First-principles data

* amorphous In-Ga-Zn-O (In:Ga:Zn = 1:2:1), O atom (neighbours Ga at 1.86 Å (which has 4 O), Ga at 1.86 Å (5 O), In at 2.25 Å (6 O)), non-defective cell, melt-quench realization 7: LAK ΔSCF on r2SCAN geometries (remark: not checked against measurements; a learned potential made the glass) O 1s core-level binding energy shift relative to the O average in the defect-free film -0.19 eV
* amorphous Ga-Zn oxide (Ga:Zn = 2:1), O atom (neighbours Ga at 1.84 Å (which has 4 O), Ga at 1.86 Å (4 O), Zn at 1.96 Å (4 O)), defect-free, quenched sample 5: HSE06 ΔSCF on r2SCAN geometries (remark: not checked against measurements; a learned potential made the glass) O 1s core-level binding energy shift relative to the O average in the defect-free film 0.17 eV
* β-Ga2O3, lithium–tin defect pair (Li_Ga–Sn_Ga), charge -1, on the Ga site with 6 O at 1.94 to 2.07 Å, atom: O with 1 Ga at 1.80 Å, 1 Sn at 1.97 Å and 1 Li at 2.07 Å, 2.0 Å from the defect: HSE06 ΔSCF on r2SCAN geometries (remark: such values missed their lab check) ΔE_B(O 1s) relative to the same site in the perfect lattice -0.80 eV, O 1s core-level binding energy shift relative to the average over O sites in the perfect crystal -1.03 eV
* clean Si(111)-(2×2) adatom–rest-atom surface, O atom (bonded to H and C) of intact adsorbed acetic acid, areal coverage of 0.65 per square nanometer: r2SCAN ΔSCF on r2SCAN+rVV10 geometries (remark: not checked against measurements; the real surface's full reconstruction is left out; at best metastable, as a reacted form is lower; a bond of the surface opens) ΔBE(O 1s) vs. O bonded to H and C in AcOH(g) -2.45 eV, O 1s CLS, initial-state component, relative to O bonded to H and C in AcOH(g) -0.21 eV, final-state (core-hole screening) contribution to ΔE_B(O 1s), ref. O bonded to H and C in gaseous AcOH -2.24 eV
* HfZrO4 in #7, carbon–lanthanum defect pair (C_O–La_Zr), polar orthorhombic phase, Hf and Zr in alternate (001) planes, charge -1, on the O site with 2 Hf at 2.13 to 2.25 Å and 2 Zr at 2.13 to 2.26 Å, atom: O with 1 Hf at 2.02 Å, 1 Zr at 2.06 Å and 1 La at 2.29 Å, 2.3 Å from the defect: r2SCAN ΔSCF (remark: such values missed their lab check) ΔE_B(O 1s) relative to the same site in the perfect lattice -0.53 eV, O 1s core-level binding energy shift relative to the average over O sites in the perfect crystal -0.75 eV, O 1s BE shift due to initial-state effects, relative to the same lattice site in the pristine bulk -0.55 eV, final-state term of the O 1s CLS (referenced to the equivalent site in the defect-free bulk) 0.02 eV
* amorphous ZrO2 on amorphous Al2O3, O atom (bonded to 4 Zr at 2.18 to 2.44 Å; 4.6 Å from the defect's centre; 5.4 Å into the amorphous ZrO2 from the other interface) at an O vacancy (charge +1; spin moment 1 μB; 5.6 Å into the amorphous ZrO2 from the interface) in a stack: PBEsol ΔSCF on HSE06 geometries (remark: atoms' shifts narrowly missed their lab check; one small model of the interface; the mean of any spin-split line; includes a wider rearrangement of the stack) O 1s core-electron binding energy shift (ΔCEBE), zeroed at the interior average of the amorphous ZrO2 film without the defect 0.00 eV
* amorphous In-Ga-Zn-O (In:Ga:Zn = 4:1:1), O atom (neighbours Ga at 1.90 Å (which has 5 O), Zn at 2.05 Å (4 O), Zn at 2.06 Å (4 O), In at 2.16 Å (7 O)), non-defective cell, melt-quench realization 6: HSE06 ΔSCF on r2SCAN geometries (remark: not checked against measurements; a learned potential made the glass) O 1s core-level binding energy shift relative to the O average in the defect-free film -0.05 eV
* amorphous In-Ga-Zn oxide (In:Ga:Zn = 3:1:2), O atom (of a hydroxyl; neighbours Zn at 2.11 Å (which has 4 O), In at 2.17 Å (5 O), In at 2.34 Å (6 O); H at 0.980 Å; 0.98 Å from the defect) at interstitial H (charge +1; as a hydroxyl; nearest metals Zn at 2.4 Å, In at 2.5 Å, Zn at 2.7 Å, In at 2.8 Å and Ga at 2.8 Å): r2SCAN ΔSCF (remark: a learned potential made the glass; without the cell's charged background, about 0.2 eV higher per unit of positive charge) O 1s core-level binding energy shift relative to the O average in the defect-free film 2.01 eV
* hexagonal La2O3, silicon–vacancy defect pair (Si_La–Vac_O), charge +3, on the O site with 6 La at 2.73 Å and the O site with 4 La at 2.37 to 2.45 Å, atom: O with 1 Si at 1.68 Å and 3 La at 2.45 to 2.51 Å, 1.7 Å from the defect: PBEsol ΔSCF on r2SCAN geometries (remark: such values missed their lab check) ΔE_B(O 1s) relative to the same site in the perfect lattice 1.49 eV, O 1s core-level binding energy shift relative to the average over O sites in the perfect crystal 1.62 eV
* HfO2 on Si(001), O atom (bonded to 3 Hf at 1.98 to 2.27 Å; 3.7 Å from the defect's centre; 2.1 Å into the amorphous HfO2 from the interface) at an O vacancy (charge +2; 2.7 Å into the amorphous HfO2 from the interface) in a stack: r2SCAN ΔSCF on HSE06 geometries (remark: atoms' shifts narrowly missed their lab check; one small model of the interface; includes a wider rearrangement of the stack; atoms move off their sites) O 1s core-electron binding energy shift (ΔCEBE), zeroed at the interior average of the amorphous HfO2 film without the defect 0.33 eV
* amorphous Ga-Zn oxide (Ga:Zn = 1:1), O atom (neighbours Ga at 1.83 Å (which has 4 O), Ga at 1.83 Å (4 O), Zn at 1.95 Å (4 O)), defect-free, quenched sample 5: HSE06 ΔSCF on r2SCAN geometries (remark: not checked against measurements; a learned potential made the glass) O 1s core-level binding energy shift relative to the O average in the defect-free film 0.24 eV
* clean (111) surface of copper, O atom (in CO; bonded to C) of reacted Fe(CO)5 (split into C4FeO4 (on Cu) and CO (on Cu)), areal coverage of 1.14 per square nanometer: RPBE ΔSCF on r2SCAN+rVV10 geometries (remark: not checked against measurements; other products may be lower) ΔE_B(O 1s) + Φ(adsorbate-free surface), relative to the average over 5 O bonded to C in gaseous Fe(CO)5 -3.88 eV
* amorphous In-Ga-Zn-O (In:Ga:Zn = 2:1:3), O atom (neighbours Zn at 1.93 Å (which has 4 O), Zn at 1.95 Å (4 O), Zn at 2.00 Å (4 O), In at 2.22 Å (5 O)), non-defective cell, melt-quench realization 5: LAK ΔSCF on r2SCAN geometries (remark: not checked against measurements; a learned potential made the glass) O 1s core-level binding energy shift relative to the O average in the defect-free film -0.28 eV
* amorphous In-Zn-O with In:Zn = 1:2, O atom (neighbours Zn at 2.07 Å (which has 4 O), Zn at 2.12 Å (4 O), In at 2.16 Å (5 O), In at 2.20 Å (5 O); 3.0 Å from the defect) at an O vacancy holding one H (charge +1; as H on metal; the missing O was bonded to 1 In and 3 Zn; nearest metals Zn at 1.9 Å, Zn at 2.0 Å, In at 2.3 Å, Zn at 2.6 Å and Zn at 3.4 Å): r2SCAN ΔSCF (remark: not checked against measurements; a learned potential made the glass; without the cell's charged background, about 0.2 eV higher per unit of positive charge) O 1s core-level binding energy shift relative to the O average in the defect-free film -0.25 eV
* amorphous In-Ga-Zn-O (In:Ga:Zn = 2:1:2), O atom (of a hydroxyl; neighbours Ga at 2.00 Å (which has 5 O), In at 2.13 Å (5 O), In at 2.47 Å (5 O); H at 1.000 Å; 1.0 Å from the defect) at interstitial H (charge +1; as a hydroxyl; nearest metals Zn at 2.5 Å, Ga at 2.5 Å, Zn at 2.5 Å, In at 2.7 Å and In at 2.7 Å): HSE06 ΔSCF on r2SCAN geometries (remark: a learned potential made the glass; includes a lasting rearrangement of the glass; without the cell's charged background, about 0.2 eV higher per unit of positive charge) O 1s core-level binding energy shift relative to the O average in the defect-free film 0.98 eV
* Al2O3-covered, cation-terminated In0.5Ga0.5As(001), O atom (bonded to 3 Al at 1.77 to 1.80 Å; 2.2 Å from the defect's centre; 2.7 Å into the amorphous Al2O3 from the interface) at an O vacancy (charge +2; 1.7 Å into the amorphous Al2O3 from the interface) in a stack: r2SCAN ΔSCF on HSE06 geometries (remark: atoms' shifts narrowly missed their lab check; one small model of the interface; the alloy is an ordered stand-in) ΔE_B(O 1s) relative to the same atom in the defect-free system 1.96 eV
* monoclinic HfO2(010) between TiN(001) electrodes with 7.5 more O per nm², O atom (bonded to 2 Ti at 1.92 to 2.11 Å and 1 Hf at 2.07 Å; 2.9 Å from the defect's centre; 1.8 Å into the monoclinic HfO2(010) from the electrode's outer plane) at N on O's site (1.5 Å into the monoclinic HfO2(010) from the electrode's outer plane) in a stack: PBEsol ΔSCF on r2SCAN geometries (remark: atoms' shifts narrowly missed their lab check; one small model of the interface; includes a wider rearrangement of the stack) ΔE_B(O 1s) relative to the same atom in the defect-free system -0.65 eV, initial-state contribution to the O 1s core-level shift relative to the same atom without the defect -0.48 eV, final-state contribution to the O 1s core-level shift relative to the same atom without the defect -0.17 eV
* amorphous Ga-Zn oxide (Ga:Zn = 1:5), O atom (neighbours Zn at 1.82 Å (which has 3 O), Zn at 1.98 Å (4 O), Zn at 2.03 Å (4 O), Zn at 2.03 Å (4 O); 3.03 Å from the defect) at an O vacancy (charge +2; the missing O was bonded to 5 Zn; nearest metals Zn at 2.3 Å, Zn at 2.3 Å, Zn at 2.4 Å, Zn at 2.6 Å and Zn at 2.7 Å): r2SCAN ΔSCF (remark: not checked against measurements; a learned potential made the glass; includes a lasting rearrangement of the glass; without the cell's charged background, about 0.2 eV higher per unit of positive charge) O 1s core-level binding energy shift relative to the O average in the defect-free film 0.73 eV
* SiO2/GaN(1-100) interface, O atom (bonded to 2 Si at 1.66 to 1.85 Å and 1 Ga at 1.93 Å; 4.0 Å from the defect's centre; 0.5 Å into the amorphous SiO2 from the interface) at an O vacancy (charge +2; 1.4 Å into the amorphous SiO2 from the interface) in a stack: r2SCAN ΔSCF on HSE06 geometries (remark: atoms' shifts narrowly missed their lab check; one small model of the interface; not converged with the cell's size) O 1s core-electron binding energy shift (ΔCEBE), zeroed at the interior average of the amorphous SiO2 film without the defect 1.07 eV
* hydroxylated α-Al2O3(0001) (15.3 bridging OH/nm²), surface O atom (bonded to 2 Al, and to Zr of the adsorbate; level with the adsorbate-free surface's top heavy atom; one of 2 alike) beside the adsorbed product of the step O-H* + O-ZrCl3* → (O)2ZrCl2* + HCl (earlier: ZrCl4 binds at O-H and loses Cl as HCl), areal coverage of 0.73 per square nanometer: PBEsol ΔSCF on r2SCAN+rVV10 geometries (remark: its lab check passed, but had no case like this; the product may have lower forms) O 1s BE shift from the substrate signal 0.00 eV
* amorphous In-Zn-O with In:Zn = 2:1, O atom (of those within 4 Å) whose 1s level changes most at interstitial H (charge -1): r2SCAN ΔSCF (remark: not checked against measurements; a learned potential made the glass; without the cell's charged background, about 0.2 eV higher per unit of positive charge; some sites may ionize in a larger cell; some sites aren't minima in HSE06; some sites include a lasting rearrangement of the glass; most sites probably have a lower form) ΔBE(O 1s) vs. the defect-free film's O mean, avg. of the 10 sites bonded to 3 In + 1 Zn -0.26 eV, ΔE_B(O 1s) relative to the O average in the defect-free film (mean of the 4 sites coordinated to 4 In) -0.11 eV, ΔBE(O 1s) vs. the defect-free film's O mean, avg. of the 3 sites bonded to 1 In + 2 Zn -0.38 eV
* amorphous In-Ga-Zn-O (In:Ga:Zn = 5:1:6), O atom (of a hydroxyl; neighbours Zn at 1.96 Å (which has 4 O), Ga at 2.15 Å (5 O), In at 2.31 Å (5 O); H at 0.991 Å; 0.99 Å from the defect) at interstitial H (charge -1; as a hydroxyl; nearest metals Ga at 2.4 Å, In at 2.5 Å, Ga at 2.5 Å, Zn at 2.6 Å and Zn at 2.6 Å): LAK ΔSCF on r2SCAN geometries (remark: a learned potential made the glass; it may ionize in a larger cell; metals trap two of the electrons, and in HSE06 such forms are almost never as stable as charge +1; includes a lasting rearrangement of the glass; without the cell's charged background, about 0.2 eV higher per unit of positive charge) O 1s core-level binding energy shift relative to the O average in the defect-free film 1.36 eV
* hydroxylated monoclinic HfO2(-111), with 2.3 terminal OH and 2.3 bridging OH per nm², O atom (bonded to C, and to Hf of the surface; one of 2 alike) of intact adsorbed Cr(CO)6, coverage 0.76 per nm²: r2SCAN ΔSCF on r2SCAN+rVV10 geometries (remark: not checked against measurements; a bond of the surface opens) O 1s XPS chemical shift referenced to the O atom bonded to C in the free Cr(CO)6 molecule -1.72 eV, O 1s CLS in the initial-state approximation, relative to O bonded to C in isolated Cr(CO)6 molecules -0.41 eV, final-state component ΔE_final of the O 1s shift from O bonded to C in Cr(CO)6 gas -1.31 eV
* zircon-type ZrSiO4, phosphorus–vacancy defect pair (P_Si–Vac_Zr), charge -3, atom: O with 1 P at 1.50 Å and 1 Zr at 2.10 Å, 1.5 Å from the defect: HSE06 ΔSCF on r2SCAN geometries (remark: such values missed their lab check) ΔBE(O 1s) vs. defect-free bulk -0.56 eV
* amorphous InGaZnO4 capped with amorphous HfO2, O atom (bonded to 2 Ga at 1.88 to 2.06 Å, 1 In at 2.22 Å and 1 Zn at 2.29 Å; 4.7 Å from the defect's centre; 1.6 Å into the amorphous InGaZnO4 from the interface) at a Ga vacancy with added 2 H (charge -1; 4.0 Å into the amorphous InGaZnO4 from the interface) in a stack: HSE06 ΔSCF (remark: atoms' shifts narrowly missed their lab check; one small model of the interface; includes a wider rearrangement of the stack; the passivant doesn't stay bonded at the defect) O 1s core-electron binding energy shift (ΔCEBE), zeroed at the interior average of the amorphous InGaZnO4 film without the defect -0.09 eV
* amorphous In-Zn-O with In:Zn = 5:1, O atom (neighbours In at 2.05 Å (which has 5 O), In at 2.08 Å (5 O), In at 2.09 Å (5 O)), non-defective cell, melt-quench realization 4: LAK ΔSCF on r2SCAN geometries (remark: not checked against measurements; a learned potential made the glass) O 1s core-level binding energy shift relative to the O average in the defect-free film 0.26 eV
* amorphous In-Ga oxide (In:Ga = 2:1), O atom (neighbours Ga at 1.94 Å (which has 5 O), In at 2.13 Å (6 O), In at 2.23 Å (6 O), In at 2.27 Å (6 O)), defect-free, quenched sample 3: HSE06 ΔSCF on r2SCAN geometries (remark: not checked against measurements; a learned potential made the glass) O 1s core-level binding energy shift relative to the O average in the defect-free film 0.31 eV
* amorphous In-Ga-O with In:Ga = 1:5, O atom (of a hydroxyl; neighbours Ga at 1.84 Å (which has 4 O), Ga at 1.89 Å (5 O); H at 1.027 Å; 1.03 Å from the defect) at interstitial H (charge +1; as a hydroxyl; nearest metals Ga at 2.3 Å, Ga at 2.5 Å, In at 2.8 Å, Ga at 2.8 Å and In at 3.3 Å): HSE06 ΔSCF on r2SCAN geometries (remark: a learned potential made the glass; includes a lasting rearrangement of the glass; without the cell's charged background, about 0.2 eV higher per unit of positive charge) O 1s core-level binding energy shift relative to the O average in the defect-free film 1.06 eV
* amorphous In-Ga-Zn-O (In:Ga:Zn = 1:3:6), O atom (of a hydroxyl; neighbours Ga at 1.92 Å (which has 4 O), Zn at 1.98 Å (4 O); H at 0.980 Å; 0.98 Å from the defect) at interstitial H (charge -1; as a hydroxyl; nearest metals Zn at 2.4 Å, Ga at 2.4 Å, Ga at 2.6 Å, Ga at 2.8 Å and Zn at 3.1 Å): r2SCAN ΔSCF (remark: a learned potential made the glass; metals trap two of the electrons, and in HSE06 such forms are almost never as stable as charge +1; without the cell's charged background, about 0.2 eV higher per unit of positive charge) O 1s core-level binding energy shift relative to the O average in the defect-free film 1.48 eV
* amorphous In2O3, O atom (neighbours In at 2.12 Å (which has 5 O), In at 2.14 Å (6 O), In at 2.22 Å (5 O), In at 2.28 Å (6 O)), defect-free, quenched sample 7: r2SCAN ΔSCF (remark: not checked against measurements; a learned potential made the glass) O 1s core-level binding energy shift relative to the O average in the defect-free film 0.51 eV
* Al2O3-on-silicon system with (001) substrate orientation, O atom (bonded to 1 H at 0.99 Å and 2 Al at 1.78 to 1.79 Å; bonded to the added H; 2.1 Å into the amorphous Al2O3 from the interface) at interstitial H (charge +1; 1.5 Å into the amorphous Al2O3 from the interface) in a stack: r2SCAN ΔSCF on HSE06 geometries (remark: atoms' shifts narrowly missed their lab check; one small model of the interface) ΔE_B(O 1s) relative to the same atom in the defect-free system 3.88 eV
* amorphous Al2O3 sandwiched between TaN(001) electrodes with 4.8 additional O atoms/nm², O atom (bonded to 1 Si at 1.69 Å, 1 Al at 1.84 Å and 1 Ta at 2.23 Å; bonded to the added Si; 2.1 Å into the amorphous Al2O3 from the electrode's outer plane) at Si on Al's site (2.9 Å into the amorphous Al2O3 from the electrode's outer plane) in a stack: r2SCAN ΔSCF (remark: atoms' shifts narrowly missed their lab check; one small model of the interface; the stack has a lower, rebuilt form; the shift's zero is unsure by a few tenths of an eV) O 1s core-level shift (CLS) referenced to the average binding energy 3 to 5.5 Å from the metal in amorphous Al2O3 with the defect absent 0.56 eV